We ran LAK on r2SCAN geometries on an In atom (bonded to 6 O; to 5 O without the defect; 3.00 Å from the defect) at an O vacancy (charge +2; the missing O was bonded to 3 In; nearest metals In at 2.3 Å, In at 2.5 Å, In at 2.8 Å, In at 3.0 Å and In at 3.1 Å) in amorphous In-Ga-Zn oxide (In:Ga:Zn = 4:1:1) (remark: such values missed their lab check, which had only other elements; a learned potential made the glass) and found that its C_Q(¹¹⁵In) is 301 MHz. When interstitial boron at the Σ = 11 (113)[1-10] symmetrical tilt grain boundary in fluorite-type CoSi<sub>2</sub> (areal solute density 1/0.94 nm⁻²) is calculated with DFT-PBEsol (remark: not checked against measurements; it's nearly two separate defects in one place; on the faces it's nearly two separate defects; the fracture surfaces are metastable; may depend strongly on the coverage; a host atom has crossed to the other face), the Rice-Wang strengthening energy per solute atom (positive = strengthening, negative = embrittling), solute left at its as-cleaved site is 0.41 eV.